Calculated properties

Task: estimate the r2SCAN+rVV10 result for the reaction Ga(CH3)3(g) → Ga(CH3)2* + CH3* (dissociative adsorption; Ga(CH3)2 goes to the N atom and CH3 to the Al atom) at two bonded surface atoms (bare Al and bare N) on clean (10-10) surface of GaN (A = 1.32 nm² per surface cell).
Answer: length of the new Ga-N bond in the product 1.92 Å and length of the new C-Al bond in the product 1.98 Å

Task: estimate the r2SCAN+rVV10 result for the reaction GaMe3 → GaMe2* + Me* (dissociative adsorption) on bare β-Si3N4(0001) (in-plane supercell area of 1.50 nm²).
Answer: length of the new Ga-N bond in the product 1.91 Å and length of the new C-Si bond in the product 1.85 Å

Q: What does r2SCAN+rVV10 give for the reaction O-GaMe2* + NH3 → O-GaMe(NH2)* + CH4 (co-reactant's ligand exchange; following O-H* + GaMe3 → O-GaMe2* + CH4; the grafted Ga is bonded to one O and one OH of the surface) on α-cristobalite SiO2(101) with 4.9 single silanols per nm² (1.63 nm² cell)?
A: The length of the new Ga-N bond in the product is 1.81 Å and the length of the new H-O bond in the product is 0.99 Å.